First-principles data

[BEEF-vdW] Mg6Cd9BiSe14 [Cm, No. 8]: largest single-site spin moment (m_max) = 0.269 μB
[r2SCAN] Hf3Ag2 [I4/mmm, No. 139]: density ρ = 12.53 g/cm^3, mean nearest-neighbour (NN) spacing = 2.913 angstrom, avg. distance from Hf to its 8 NNs = 3.022 angstrom
[SevenNet-l3i5 (machine-learned potential)] Pt8Ag [P-31m]: volume per atom = 15.8 A^3/atom
[rVV10] Mo2SSe3 [Pmm2], Cr substituting for Mo (site 3 of 4), 1 in 8: theoretical largest gap near EF = 0.425 eV, theoretical energy gap between occupied and unoccupied states = 0.425 eV
[r²SCAN+rVV10] Cd4OF6 [P42/nmc, No. 137], Cl atom occupying a F lattice site (Cl_F) (site 1 of 2), 1-in-24 replacement: theoretical largest gap near EF = 2.463 eV, theoretical energy gap between occupied and unoccupied states = 2.463 eV
[rVV10] SnGeSSe3 [P3m1] (remark: doubtful: it relaxed to a cell whose proportions differ from the given one's by over 8%): c33 = 29.73 GPa, c44 = 5.87 GPa, Voigt-Reuss-Hill Poisson ratio ν_VRH = 0.349
[PBEsol] Ta3Mo5 [I4mm, No. 107], vanadium atom occupying a Ta lattice site (next to 8 Mo and 6 Ta), 1-in-12 replacement: average DOS within approximately ±0.4 eV of the Fermi level = 0.530 states/eV per atom
[MS-PBEl] RhPdCuIn [F-43m], neutral In vacancy, 32-atom cell, from the pure elements (remark: doubtful: it includes the strain energy of another functional's geometry): energy of formation = 3.68 eV
[PBEsol+SOC] BeY3CrS7 [P63, No. 173] (remark: not the ground state): largest single-site spin moment (m_max) = 2.793 μB, maximum magnitude of the site-projected orbital moment = 0.015 μB
[BEEF-vdW] ScCuIn [P63/mmc, No. 194], (11-20) slab, t_film = 9.0 Å: average DOS within approximately ±0.2 eV of the Fermi level = 0.913 states/eV per atom
[PBEsol+SOC] MnAu2Ag [I-4m2, No. 119], (100) slab, t_film = 4.0 Å (remark: doubtful: it includes the strain energy of another functional's geometry): γ_surf = 1.36 J/m2
[HISS] CuTi2Te4 [I41/amd] (remark: doubtful: the run may have ended in a false, metastable or unconverged electronic or spin state): largest single-site spin moment (m_max) = 0.977 μB
[r²SCAN+rVV10] Zr4VCN4 [I4mm, No. 107], (110) slab, t_film = 9.0 Å: electron work function = 2.53 eV
[r2SCAN] La3Rh4Ga2 [C2/m], (010) surface, 8.4 Å film: γ_surf = 1.20 J/m2
[LDA] KScO2 [P63/mmc, No. 194]: theoretical largest gap near EF = 3.596 eV, theoretical energy gap between occupied and unoccupied states = 3.596 eV
[EAM (force field)] FeCo3Pd2 [P-3m1, No. 164] (remark: without LO-TO splitting): ω_max(Γ) = 285 1/cm
[HSE06] GeSi8C [Cm, No. 8], neutral Ge-on-Si antisite (Ge_Si) (site 3 of 8), supercell of 60 atoms: theoretical largest gap near EF = 0.271 eV, theoretical energy gap between occupied and unoccupied states = 0.271 eV
[rev-vdW-DF2] Ge6TeSe3S2 [P1] (remark: doubtful): CBM effective mass = 0.28 m_0
[PBEsol] CdHgZnS3 [P21, No. 4]: frequency of the lowest Γ-point optical mode (negative values denote imaginary frequencies) = 34.28 1/cm
[r2SCAN] Sc4AgZn2Al [R-3m], (10-10) surface, 5.5 Å film: mean nearest-neighbour (NN) spacing = 2.820 angstrom, slab thickness d between the centres of the outermost atoms = 4.781 angstrom, smallest interatomic separation = 2.753 angstrom
[r2SCAN] Cd5SeTe4 [I-4m2]: volume per atom = 33.9 A^3/atom
[r²SCAN+D4] TeO3 (tellurium trioxide) [R-3c, No. 167], (10-10) slab, t_film = 5.7 Å: EA = 7.49 eV
[PBEsol] Sr2GeTe4 [Ama2, No. 40], Sb atom occupying a Te lattice site (Sb_Te) (site 3 of 3), 1-in-16 replacement: theoretical energy gap between occupied and unoccupied states = 0.000 eV
[PBEsol] RbLiZnO2 [I-4m2, No. 119], (100) slab, t_film = 3.5 Å: γ_surf = 0.52 J/m2